First-principles data

[DFT (r2SCAN)] ordered Hf0.5Zr0.5N (#166), substrate: MgO(001): strain at the best simple match to MgO(001) = 7.6 %, smallest cell that fits MgO(001) within 2% = 177 Å²